Calculated properties

compound & case & method & atomic-sphere magnetic moment of the N at t = 4.29 fs [μ_B] & atomic-sphere magnetic moment of the N at t = 8.95 fs [μ_B] & atomic-sphere magnetic moment of the N at t = 13.29 fs [μ_B] & atomic-sphere magnetic moment of the N at t = 20.12 fs [μ_B] & atomic-sphere magnetic moment of the N at t = 27.63 fs [μ_B] & atomic-sphere magnetic moment of the N at t = 37.94 fs [μ_B] \\
\hline
GaN(0001), with H on three in four of the top Ga atoms & recoil ejection of N from the surface, 11.93 eV primary knock-on atom N, 2.31 Å deeper than the outermost atom, 4 N–Ga bonds to the slab, directed along the normal toward vacuum, 1.05 nm² cell, 0 K, one simulation & r²SCAN molecular dynamics & 0.00 & 0.00 & 0.00 & 0.89 & 1.20 & 1.56 \\